Calculated properties

When polar orthorhombic (Pca21) ZrO2 with La on 6.25% of the cation sites and compensating vacancies on 1.56% of the O sites ((001) film at +2% biaxial strain, one quasi-random Zr30La2O63 cell) is calculated with HSE06 on r2SCAN+rVV10 geometries (remark: not checked against measurements), the calculated energy gap (counting any defect levels) is 4.85 eV.

When the P21/c monoclinic phase of ZrO2 with Y dopants on 12.5% of cation sites and Nb co-dopants on 12.5% (stress-free, one quasi-random Zr24Y4Nb4O64 cell) is calculated with LDA (remark: not checked against measurements), the calculated energy gap (counting any defect levels) is 2.91 eV.

We ran r2SCAN on wurtzite Zn0.67Mg0.33O with Y on 8.33% of the cation sites and compensating vacancies on 4.17% of the cation sites (stress-free, one quasi-random Zn26Mg16Y4O48 cell) (remark: the same calculation in HSE06 missed its lab check) and found that its calculated energy gap (counting any defect levels) is 2.01 eV.

We ran HSE06 on r2SCAN+rVV10 geometries on t-phase HfO2 (space group P42/nmc) with 6.25 cation% Ce (clamped to the polar phase's (001) plane at -1% biaxial strain, in its own lowest orientation, one quasi-random Hf30Ce2O64 cell) (remark: not checked against measurements) and found that its calculated energy gap (counting any defect levels) is 4.29 eV.

We ran HSE06 on r2SCAN+rVV10 geometries on wurtzite GaN:Zr with 18.8% cation-site substitution and 6.25% of cation sites vacant for charge compensation (stress-free, one quasi-random Ga36Zr9N48 cell, uniform polarization reversal through the layered hexagonal structure) (remark: includes an atom's hop to another site) and found that its calculated energy gap (at the transition state) is 2.59 eV.

We ran HSE06 on r2SCAN+rVV10 geometries on wurtzite Ga0.75Sc0.25N with 25% Al on the cation sublattice (stress-free, one quasi-random Ga24Sc12Al12N48 cell) (remark: this method missed its lab check) and found that its calculated energy gap (counting any defect levels) is 4.13 eV.

We ran r2SCAN on wurtzite AlN with Zn on 16.7% of the cation sites and Zr on 16.7% of the cation sites ((0001) film at +1% biaxial strain, one quasi-random Al32Zn8Zr8N48 cell) (remark: the same calculation in HSE06 missed its lab check) and found that its calculated energy gap (counting any defect levels) is 2.18 eV.

When wurtzite Al0.75Sc0.25N with La on 8.33% of the cation sites ((0001) film at 0% biaxial strain, one quasi-random Al32Sc12La4N48 cell) is calculated with HSE06 on r2SCAN+rVV10 geometries (remark: this method missed its lab check), the calculated energy gap (counting any defect levels) is 3.77 eV.

We ran LDA on the anatase polymorph of TiO2 with substitution of 1 Ti by Lu and 1 O by F in every 8 formula units (lowest arrangement found, stress-free, space group Cmm2) (remark: not checked against measurements; 4f levels left out) and found that its calculated energy gap is 2.09 eV.

We ran HSE06 on r2SCAN+rVV10 geometries on wurtzite AlN with Ca on 16.7% of the cation sites and Ti on 16.7% of the cation sites ((0001) film at -2% biaxial strain, one quasi-random Al32Ca8Ti8N48 cell) (remark: this method missed its lab check) and found that its calculated energy gap (counting any defect levels) is 2.46 eV.

When layered hexagonal (held flat) ZnO with Mg on 25% of the cation sites (stress-free, one quasi-random Zn36Mg12O48 cell) is calculated with HSE06 on r2SCAN+rVV10 geometries (remark: this method missed its lab check), the calculated energy gap (counting any defect levels) is 3.05 eV.

We ran HSE06 on r2SCAN+rVV10 geometries on polar orthorhombic (Pca21) HfO2 with Si on 6.25% of the cation sites ((111) film at 0% biaxial strain, one quasi-random Hf30Si2O64 cell, uniform polarization reversal with the polar and spacer layers swapping roles) (remark: another path to the same state is lower) and found that its calculated energy gap (at the transition state) is 6.52 eV.